DFT results

We ran DFT (r2SCAN) on orthorhombic Hf2O8TiV in Imm2, No. 44 and found that its largest local magnetic moment (spin contribution) is 0.979 μB.